Computed values

HfZr$_2$Se$_6$ (P-31m, no. 162), P-31m order with 33% unlike pairs | r2SCAN+D3(BJ) | energy difference ΔE with respect to the P-31m arrangement having 67% dissimilar-atom pairs: 0.036 meV/atom
TiSn$_2$O$_6$ (P312, no. 149) | MN15 (remark: doubtful: it includes the strain energy of another functional's geometry) | energy difference ΔE with respect to the P-31m arrangement having 67% dissimilar-atom pairs: -53.87 meV/atom